Computed values

compound, symmetry, case, method, remark, result
clean TiN(100), -, "reaction [C4H3S]* + Ru(tmm)(CO)3 → [C4H3S]Ru(tmm)(CO)2* + CO (Ru(tmm)(CO)3 = tricarbonyl(trimethylenemethane)ruthenium) at a full inhibitor layer of thiophene (bound by thiophene → C4H3S* + ½ H2; 3.9 per nm²), less one molecule per cell,, surface cell area 1.78 nm²", r2SCAN+rVV10, an unconfirmed saddle, length of the reacting Ru–S bond in the transition-state structure 3.07 Å; length of the reacting Ru–C bond in the transition-state structure 2.81 Å
"In2O3:Y (Ia-3, 6.25% of In sites, [Y] = 1.9×10²¹ cm⁻³)", -, "periodic neutral impurity centers of point group 2, first coordination shell of 6 O, pristine r2SCAN lattice vectors, non-SOC calculation", TASK on r2SCAN geometries, "not checked against measurements; another form is close in energy, and other methods may prefer it", "doped-to-undoped conduction band velocity ratio at the filling level for one electron per dopant, corrected for supercell band folding 0.99; spectral weight of the unfolded conduction band at the level corresponding to one electron per dopant 94 %; projection of the conduction band onto Y atoms at the Fermi energy for one electron per dopant atom 1.1 %; replaced-atom character of the undoped conduction band at the energy corresponding to a filling of one electron per dopant 3.3 %"
protolysis reaction WCl6(g) + HN(CH3)2(g) → W(N(CH3)2)Cl5(g) + HCl(g), -, -, ωB97M-V//ωB97X-D3(BJ), this method missed its lab check on activation energies, singlet TS enthalpy relative to isolated reactants (T = 298 K) 65.2 kJ/mol
amorphous HfO2 with 6.7 OH per nm², -, "reaction [C4H9N]H* + HfCp(NMe2)3 → [C4H9N]Hf(C5H5)(NMe2)2* + HNMe2 (HfCp(NMe2)3 = (cyclopentadienyl)tris(dimethylamido)hafnium) at a full inhibitor layer of butylamine (bound by BuNH2 + OH* → C4H10N* + H2O; 4.2 per nm²), 1.19 nm² cell", rev-vdW-DF2//r2SCAN+rVV10, not checked against measurements; one patch of a glass that a learned potential made, ΔEr for forming the adsorbed products from the non-interacting reactants 1.73 eV; ΔE_rxn (separated reactants → separated products) 1.21 eV
CH3CHCO on the (0001) surface of cobalt, -, -, detailed balance with unit sticking on optB88-vdW//rev-vdW-DF2, the same calculation in rev-vdW-DF2 missed its lab check on binding energies, log10 of the desorption rate constant in s⁻¹ at 200 °C 1.7; log10 of the desorption rate constant in s⁻¹ at 300 °C 4.5; log10 of the desorption rate constant in s⁻¹ at 400 °C 6.5
"p(2×1)-O/Mo(110) (0.5 ML, threefold hollow)", -, "C atom (bonded to 2 O and C) of intact adsorbed acetic acid, θ = 0.89 nm⁻²", r2SCAN ΔSCF on r2SCAN+rVV10 geometries, -, C 1s core-level binding energy relative to EF (calibrated against one experimental peak) 287.67 eV
Y/Nb co-doped orthorhombic Pbcn HfO2 with 3.12% Y and 3.12% Nb on the cation sites, -, "fully relaxed, single Hf30YNbO64 SQS", HSE06 on r2SCAN+rVV10 geometries, not checked against measurements, calculated band gap (counting any defect levels) 5.2 eV
β-Si3N4(0001) with 6.0 NH2 and 6.0 NH per nm², -, "band of the antisymmetric N-H stretch of weakly hydrogen-bonded NH2 bonded to Si (3 modes per cell) at the reacting site after the step N-H* + SiMe3(NMe2) → N-SiMe2(NMe2)* + CH4, 1.5 nm² cell", DFT-PBEsol, the product may have lower forms, avg. bond length (stretching bonds) 1.022 Å
zincblende SiGe, -, "K(i) diffusion, an ordered alloy, path: the lowest for long-range travel, charge +1", DFT (r2SCAN), not checked against measurements, diffusion barrier 1.47 eV
Ta(N(CH3)2)5(NH3) adsorbed on N-terminated ε-TaN(10-11), -, -, rev-vdW-DF2, "some starts fell apart, so it may be short-lived", longest C-N bond length in the adsorbate 1.49 Å; longest C-H bond length in the adsorbate 1.17 Å
amorphous InGaZnO4, -, "O atom (bonded to 1 In, 1 Ga and 1 Zn; 2.75 Å from the defect) at an O vacancy holding two H (charge 0; as two H on metals; the missing O was bonded to 3 In and 1 Zn; nearest metals Zn at 1.9 Å, In at 2.2 Å, In at 2.2 Å, In at 2.3 Å and Zn at 3.0 Å)", HSE06 on r2SCAN geometries, "such values missed their lab check; a learned potential made the glass; the sign means little, as η is near 1", C_Q (e²qQ/h) of ¹⁷O 4.02 MHz
gas-phase reaction SiH3(tBu) → SiH3 + tBu, -, -, ωB97M(2)//PBE0-D3(BJ), -, BDE_298 337.9 kJ/mol
reaction MoF* + H* → Mo* + HF* on Mo/Si-terminated tetragonal MoSi2(110), -, -, r2SCAN+rVV10//rev-vdW-DF2, "the same calculation in rev-vdW-DF2 missed its lab check; the saddle is only one stage's, and another may be higher; DFT didn't follow the whole path", activation energy relative to the separately adsorbed reactants 1.90 eV
zinc monoxide, P6_3mc, "intrinsic I2 fault on the (0001) plane, at a hole carrier density nh of 2×10^20 cm^-3", LDA on r2SCAN geometries, not checked against measurements, planar fault energy 51.3 mJ/m²
4H-carborundum, -, "Re(Si), at a cubic (k) Si lattice site, total spin moment 2 μB in the +1 charge state and 1 μB in the 0 charge state", DFT (r2SCAN), such energies were too low in their lab check, vertical emission energy for radiative capture of an electron by the defect in charge state +1 0.68 eV; vertical optical transition energy for electron ionization at q = 0 1.20 eV; vertical emission energy for radiative hole capture at charge state 0 1.40 eV; vertical photoionisation energy for hole release from charge state +1 1.92 eV
NiSi, Pnma, "randomly placed interstitial C atoms, 12.0 per 100 lattice sites, begun on the site that a learned potential chose", DFT-PBEsol, "the interstitials may not be on their most stable site; the lattice partly rebuilt itself on relaxing; a cell changed shape, which a film might not allow", density of states at the Fermi level 0.32 states/(eV atom)
yttrium dodecaboride, Fm-3m, r2SCAN-optimized geometry, PBEsol + Boltzmann transport with a constant relaxation time, the same calculation in r2SCAN missed its lab check on Hall coefficients for a constant mean free path, ordinary Hall coefficient for ωcτ ≪ 1 at 295 K (RH < 0 for electrons) -4.53 ×10⁻¹⁰ m³/C
bare Ru(0001) versus amorphous SiO2 with 4.1 OH per nm², -, "initial uptake of Mo(C6H6)2 with no inhibitor, precursor at 10 Pa", transition-state theory on rev-vdW-DF2//r2SCAN+rVV10 (no better than guessing on published processes), "this method missed its lab check on sticking probabilities; first steps on ideal surfaces, not a film's selectivity; one patch of a glass that a learned potential made; the limits are for a further step that takes 1 s or no time; the slab has a lower form; this approach missed its lab check on selectivity; uptake on Ru(0001) may be too high; uptake on SiO2 may be too low", "lower estimate of log10 of the relative uptake rate, Ru(0001) vs. SiO2, at T = 150 °C 4.5; lower estimate of log10 of the relative uptake rate, Ru(0001) vs. SiO2, at T = 250 °C 4.5; lower estimate of log10 of the relative uptake rate, Ru(0001) vs. SiO2, at T = 350 °C 4.4; upper estimate of log10 of the uptake rate on Ru(0001) relative to SiO2 at 150 °C 7.9; upper estimate of log10 of the uptake rate on Ru(0001) relative to SiO2 at 250 °C 9.8; upper estimate of log10 of the uptake rate on Ru(0001) relative to SiO2 at 350 °C 11.1"
α-cristobalite SiO2(101) with 4.9 single silanols per nm², -, "reaction O-H* + SiMe3(NMe2) → O-SiMe2(NMe2)* + CH4 (first ligand exchange), 1.63 nm² cell", transition-state theory on r2SCAN+rVV10, this method missed its lab check on barriers; a higher saddle may lie on the way, "log10 k (s⁻¹) for barrier crossing from the adsorbed state, 100 °C -15.0; log10 k (s⁻¹) for barrier crossing from the adsorbed state, 200 °C -9.2; log10 k (s⁻¹) for barrier crossing from the adsorbed state, 300 °C -5.4; log10 k (s⁻¹) for barrier crossing from the adsorbed state, 400 °C -2.8"
tetragonal polymorph of Hf0.5Zr0.5O2 (P42/nmc) with 6.25% of its cation sites taken by Gd and 6.25% by Ta, -, "fully relaxed, single Hf14Zr14Gd2Ta2O64 SQS", r2SCAN+rVV10, this method missed its lab check, E − E_Pca2_1 34.1 meV per formula unit
gas-phase reaction Pd(CO)2 → Pd(CO) + CO, -, -, r2SCAN-D4//PBE0-D3(BJ), not checked against measurements, BDE_298 163.2 kJ/mol
vapor-phase elimination of atomic H from C2H5Cl to give CH2ClCH2, -, parent molecule: chloroethane, r2SCAN-D4//ωB97X-D3(BJ), not checked against measurements, ΔE_diss(0 K) 4.06 eV
ZnTe, F-43m, "Sc on Zn's site at the coherent twin boundary on (111), a rotation twin, charge +1", HSE06 on r2SCAN geometries, not checked against measurements, "dopant segregation energy at the site closest to the fault plane, taken from the side of the polar fault with the lower dopant energy, negative values meaning segregation is favored -0.021 eV; minimum segregation energy over sites near the planar fault, for the side of the polar fault on which the defect has the lower energy, negative if bound to the fault -0.027 eV"
HfNi2Sb, P6_3/mmc, r2SCAN-optimized geometry, hybrid DFT (HSE06), -, "ρ₀λ product along a (constant mean free path approximation) 11.7 ×10⁻¹⁶ Ω m²; product of bulk resistivity and electron mean free path for current along c, with constant mean free path 48.1 ×10⁻¹⁶ Ω m²; ρλ product (constant mean free path, from the direction-averaged conductivity) 15.7 ×10⁻¹⁶ Ω m²"
gas-phase reaction CH3CHCHCCH → CH3CCCCH + H2, -, -, r2SCAN+rVV10//PBE0-D3(BJ), not checked against measurements, ΔH_rxn at 298 K 161.0 kJ/mol
amorphous Al2O3 with 7.2 OH per 100 Å² of surface, -, "reaction [C6H13S]* + MoO2Cl2 → Cl* + [C6H13S]MoO2Cl at a full inhibitor layer of hexanethiol (bound by HexSH + OH* → C6H13S* + H2O; 4.5 per nm²), surface cell area 1.11 nm²", rev-vdW-DF2//r2SCAN+rVV10, not checked against measurements; one patch of a glass that a learned potential made; the separated products may be too high; the slab has a lower form, ΔE_rxn (separated reactants → separated products) 0.20 eV
β-Ga2O3, C2/m, "Mn migration by the interstitial mechanism, path: the lowest for long-range travel along one line, charge +2", DFT-PBEsol, a rival form or path lies close; the supercell may bias an open shell's anisotropy; not checked against measurements, "lowest principal component of the activation elastic dipole tensor, transition state minus the orientation average of the ground state (positive if the crystal expands) -15.3 eV; middle principal value of the elastic dipole difference between the transition state and the orientational average of the ground state, positive for expansion -2.9 eV; largest eigenvalue of ΔPij = Pij(saddle) − ⟨Pij(ground state)⟩ averaged over orientations (positive for lattice expansion) 5.1 eV"
near-interface Ge dangling bond with two Si and one Ge back-bonds at SiO2 on strain-relaxed Si0.5Ge0.5(001), -, "d_int = 0.9 Å (in Si0.5Ge0.5, from interface #1)", HISS, one site in one model; the same calculation in HSE06 failed its lab check on Si and SiC, thermodynamic charge-state transition energy (0/-1) from the valence band top of Si0.5Ge0.5 0.60 eV
"O3-adsorbed hydroxylated m-ZrO2 (-111) surface, 4.5 bridging OH groups/nm²", -, "not dissociated, surface concentration 0.75E14 cm-2", r2SCAN+rVV10, -, "adsorption-induced deformation energy of the surface 0.61 eV; distortion energy of the adsorbate, E_dist,ads 0.33 eV; interaction energy of the deformed adsorbate and surface -1.91 eV; nonlocal correlation contribution to the adsorption energy (dispersion) -0.26 eV; ΔZPE_ads 0.04 eV; highest harmonic wavenumber of the adsorbate 1069 cm^-1"
HfZrO4, P-1, "interstitial Mg, an ordered alloy", hybrid DFT (HSE06), the carriers may be the host's own; a lower state may be missing; a charge may not be stable; this method missed its lab check on levels, "ZPL for capture of a valence-band hole (initial charge state +1) 4.77 eV; Franck–Condon shift for hole capture at charge +1 1.10 eV; free-to-bound emission peak (radiative hole capture, initial q = +1) 3.67 eV; emission FWHM at 300 K for hole capture in charge state +1 0.68 eV"
"gallium zinc oxide (amorphous, 5 Ga per 1 Zn)", -, "Ga atom (neighbours O at 1.84, 1.87 and 1.92 Å; nearest metal Ga at 2.98 Å; 1.61 Å from the defect) with the most spin in its sphere at an O vacancy (charge +1; the missing O was bonded to 2 Ga and 1 Zn; nearest metals Ga at 1.6 Å, Zn at 2.0 Å, Ga at 2.5 Å, Ga at 2.8 Å and Ga at 3.2 Å)", DFT (r2SCAN), not checked against measurements; a learned potential made the glass; this method's Ga and In couplings were 30 to 70% too small in two measured radicals; the isotropic part lacks core polarization; this form is never the stable one in HSE06, ⁶⁹Ga isotropic hyperfine coupling constant 2942 MHz; principal ⁶⁹Ga hyperfine coupling constant of smallest magnitude 2863 MHz; intermediate-magnitude ⁶⁹Ga A-tensor principal component 2865 MHz; largest-magnitude principal value of the ⁶⁹Ga hyperfine tensor 3098 MHz
gaseous Mg(iPr-amd)⁺, -, "singlet, cation of: (N,N'-diisopropylacetamidinato)magnesium", ωB97X-D3(BJ), -, zero-point vibrational energy 6.719 eV